Calculated properties

homogeneous gas reaction in which MoBr₄ oxidatively adds CH₄ to afford MoH(CH₃)Br₄ | ωB97X-D3(BJ) | Hirshfeld atomic charge q(Mo) in the product 0.54 e
formation of Mo(NH₂NH)(OH)Cl₃ from MoOCl₃ and N₂H₄ via gas-phase addition | ωB97X-D3(BJ) | Hirshfeld atomic charge q(Mo) in the product 0.69 e
gas-phase reaction MoH2Cp2 + cyclo[NHSiH2NHSiH2] → MoH(NHSiH2NHSiH3)Cp2, second reactant: a molecular model of a silazane ring of two Si; surface modeled: silicon nitride | ωB97X-D3(BJ) | Hirshfeld atomic charge q(Mo) in the product 0.49 e | Hirshfeld charge q(Si) at the product's reaction site 0.33 e